Within DFT (LDA), CaSrTe2 (P4/mmm) is found to have a transverse sound velocity vt of the polycrystalline aggregate of 2.269 km/s and a θD from the mean sound velocity of 234.6 K.
Within DFT (PBEsol), AuRhMg2 (P4/mmm) is found to have a transverse sound velocity vt of the polycrystalline aggregate of 2.452 km/s and a θD from the mean sound velocity of 325.5 K.
Pd3NiSc4Sb4 (P-43m) was studied in DFT (PBEsol), where its transverse sound velocity vt of the polycrystalline aggregate equals 2.789 km/s and its θD from the mean sound velocity equals 340.0 K.
Within PET-OMAD-S (machine-learned potential), MgCa2C3N6 (C2/m) is found to have a transverse sound velocity vt of the polycrystalline aggregate of 3.078 km/s and a θD from the mean sound velocity of 439.2 K.
Within DFT (PBEsol), YRbS2 (R-3m) (under biaxial strain of -1% in the (0001) plane) is found to have a transverse sound velocity vt of the polycrystalline aggregate of 2.786 km/s and a θD from the mean sound velocity of 310.8 K.
CuAu-ordered Ga2AsP was studied in DFT (PBEsol), where its transverse sound velocity vt of the polycrystalline aggregate equals 3.173 km/s and its θD from the mean sound velocity equals 377.9 K.
Within DFT (PBEsol), FeSi-type RuSi (P213) is found to have a transverse sound velocity vt of the polycrystalline aggregate of 3.649 km/s and a θD from the mean sound velocity of 517.1 K.
Within DFT (PBEsol), GaBP2 (R3m) (+5.4% shear, axes [0001] and [1-100]) is found to have a transverse sound velocity vt of the polycrystalline aggregate of 4.484 km/s and a θD from the mean sound velocity of 591.0 K.